Relaxed structures from a DFT study of a 5-layer stack of H-MoTe2 in AbA CaC BcB CaC AbA stacking; sites lettered from the bottom, anions in capitals

They can include metastable forms, forms that only their symmetry keeps from distorting, and reference structures, such as a clean host or a free molecule. Many lattices were held, and may come from another functional.

A free-standing sheet (5 Mo and 10 Te atoms), relaxed in r2SCAN+rVV10:
15
Lattice="3.0624 -1.7681 0 3.0624 1.7681 0 0 0 45" pbc="T T F"
Te 0 0 6.38
Mo 2.042 0 8.179
Te 0 0 9.977
Te 4.083 0 13.544
Mo 0 0 15.344
Te 4.083 0 17.141
Te 2.042 0 20.701
Mo 4.083 0 22.5
Te 2.042 0 24.299
Te 4.083 0 27.859
Mo 0 0 29.656
Te 4.083 0 31.456
Te 0 0 35.023
Mo 2.042 0 36.821
Te 0 0 38.62

A free-standing sheet (5 Mo and 10 Te atoms), relaxed in rev-vdW-DF2:
15
Lattice="3.0509 -1.7614 0 3.0509 1.7614 0 0 0 45" pbc="T T F"
Te 0 0 6.53
Mo 2.034 0 8.346
Te 0 0 10.163
Te 4.068 0 13.602
Mo 0 0 15.423
Te 4.068 0 17.238
Te 2.034 0 20.682
Mo 4.068 0 22.5
Te 2.034 0 24.318
Te 4.068 0 27.762
Mo 0 0 29.577
Te 4.068 0 31.398
Te 0 0 34.837
Mo 2.034 0 36.654
Te 0 0 38.47

A free-standing sheet (5 Mo and 10 Te atoms), relaxed in optB86b-vdW:
15
Lattice="3.047 -1.7592 0 3.047 1.7592 0 0 0 45" pbc="T T F"
Te 0 0 6.512
Mo 2.031 0 8.329
Te 0 0 10.147
Te 4.063 0 13.594
Mo 0 0 15.415
Te 4.063 0 17.231
Te 2.031 0 20.681
Mo 4.063 0 22.5
Te 2.031 0 24.319
Te 4.063 0 27.769
Mo 0 0 29.585
Te 4.063 0 31.406
Te 0 0 34.853
Mo 2.031 0 36.671
Te 0 0 38.488

A free-standing sheet (5 Mo and 10 Te atoms), relaxed in LDA:
15
Lattice="3.0005 -1.7324 0 3.0005 1.7324 0 0 0 45" pbc="T T F"
Te 0 0 6.812
Mo 2 0 8.614
Te 0 0 10.416
Te 4.001 0 13.747
Mo 0 0 15.553
Te 4.001 0 17.353
Te 2 0 20.697
Mo 4.001 0 22.5
Te 2 0 24.303
Te 4.001 0 27.647
Mo 0 0 29.447
Te 4.001 0 31.253
Te 0 0 34.584
Mo 2 0 36.386
Te 0 0 38.188
